DFT results

tetragonal intermetallic ScHfSn (space group P4/nmm, #129), (1 0 0) slab, thickness t = 8.4 Å by PBEsol -> electron work function 3.79 eV
tetragonal intermetallic Ag4Al5 (space group I4/mmm, #139), (1 0 0) slab, thickness t = 17.1 Å by HSE06 -> electron work function 4.21 eV
intermetallic CaAu3Zn3, (0001)-oriented slab, thickness t ≈ 10 Å (ordered-cell indices) by HSE06 -> electron work function 3.25 eV
cubic intermetallic BaIr2 (space group P4_332, #212), (0 0 1) slab, thickness t = 6.7 Å by LDA -> electron work function 2.69 eV
TlSbO4 (space group Cmmm), (100) surface, 6.9 Å film by TM -> electron work function 7.23 eV
monoclinic uranium copper oxide UCuO4 (space group P2_1/c, #14), (0 1 0) slab, thickness t = 9.9 Å by OFR2 -> electron work function 5.93 eV
pyrite PdN2 (space group Pa-3), (001) surface, 9.7 Å film by mBEEF -> electron work function 4.35 eV
intermetallic Ru2AuAl3, (110)-oriented slab, approximately 11 Å thick, indexed in the ordered unit cell, with Ga on the outermost Al sites by PBEsol -> electron work function 4.78 eV
hexagonal tantalum telluride Ta3Te4 (space group P6_3/m, #176), (0001) slab, thickness t = 8.9 Å by HISS -> electron work function 4.42 eV
orthorhombic intermetallic CaPdIn2 (space group Cmcm, #63), (0 0 1) slab, thickness t = 15.5 Å by HSE03 -> electron work function 4.06 eV
tetragonal intermetallic TaNb2Mo3 (space group P4/mmm, #123), (1 0 1) slab, thickness t = 6.1 Å by r2SCAN+SOC -> electron work function 3.73 eV
monoclinic iron gold antimonide FeAuSb4 (space group P2_1/c, #14), (0 1 0) slab, thickness t = 12.8 Å by SCAN+rVV10 (remark: doubtful) -> electron work function 4.35 eV
monoclinic intermetallic Fe6PtNi2 (space group C2/m, #12), (0 0 1) slab, thickness t = 10.5 Å by HSE06 -> electron work function 4.10 eV
hexagonal intermetallic WMo2Ru3 (space group P-6m2, #187), (11-20) slab, thickness t = 8.2 Å by r2SCAN -> electron work function 4.18 eV
intermetallic ScAuAg, (110)-oriented slab, ~7 Å thick, outermost Ag replaced by Cu by HSE06 -> electron work function 3.93 eV
intermetallic SrPd4Bi2, (001)-oriented slab, approximately 11 Å thick, indexed in the ordered unit cell, with As on the outermost Bi sites by HSE06 -> electron work function 3.83 eV
monoclinic intermetallic Au5In2 (space group C2/c, #15), (1 1 0) slab, thickness t = 9.6 Å by mBEEF (remark: doubtful: the cells may differ in a second way, such as a distortion that only some of them made, so their differences needn't come from the stated change) -> electron work function 4.80 eV
MgZr3N4 (space group I4/mmm), (100) surface, 11.3 Å film by vdW-DF3-opt1 -> electron work function 2.53 eV
monoclinic intermetallic CoNiCu4 (space group Cm, #8), (0 1 0) slab, thickness t = 6.1 Å by LDA -> electron work function 4.57 eV
tetragonal beryllium silver tin selenide BeAg2SnSe4 (space group I-4, #82), (1 0 0) slab, thickness t = 14.7 Å by r2SCAN (remark: doubtful: the k-mesh, or the interpolation on it, may be too coarse) -> electron work function 5.52 eV
orthorhombic intermetallic Ta3W3Mo2 (space group Immm, #71), (1 0 0) slab, thickness t = 8.0 Å by PBEsol -> electron work function 4.14 eV
Hf2Pd2Au (space group Cmcm), (001) surface, 9.7 Å film by HSE06 -> electron work function 4.19 eV
orthorhombic niobium iron germanide NbFeGe (space group Pnma, #62), (0 1 0) slab, thickness t = 3.8 Å by r2SCAN+rVV10 (remark: doubtful: the cells may be in different spin or electronic states, so their differences needn't come from the stated change) -> electron work function 4.51 eV
tetragonal Hf4GeSi (space group I422, #97), (1 0 0) slab, thickness t = 13.1 Å by r2SCAN -> electron work function 2.94 eV
tetragonal intermetallic La5Ag3 (space group P4/mmm, #123), (1 1 0) slab, thickness t = 8.0 Å by r2SCAN -> electron work function 2.80 eV
monoclinic chromium tantalum carbide Cr2Ta2C3 (space group C2/m, #12), (1 1 0) slab, thickness t = 8.6 Å by LDA -> electron work function 3.67 eV
monoclinic FeF2 (iron(II) fluoride) (space group C2/m, #12), (1 0 0) slab, thickness t = 7.7 Å by LDA (remark: not the ground state) -> electron work function 6.14 eV
monoclinic strontium platinum germanide Sr3Pt4Ge2 (space group C2/m, #12), (0 0 1) slab, thickness t = 8.5 Å by r2SCAN+D3(BJ) -> electron work function 3.61 eV
orthorhombic gold indium antimonide Au3In4Sb2 (space group Immm, #71), (1 0 0) slab, thickness t = 9.3 Å by r2SCAN -> electron work function 4.23 eV
intermetallic Hf5In3, (110)-oriented slab, parent-cubic {100} orientation, thickness of about 11 Å, with replacement of the outermost indium by gallium by WC -> electron work function 3.48 eV
tetragonal niobium cobalt silicide NbCoSi (space group P4/nmm, #129), (0 0 1) slab, thickness t = 12.3 Å by r2SCAN+rVV10 -> electron work function 3.39 eV
Cs2TcBr4I2 (space group I4/mmm), (101) surface, 12.4 Å film by r2SCAN+SOC -> electron work function 5.18 eV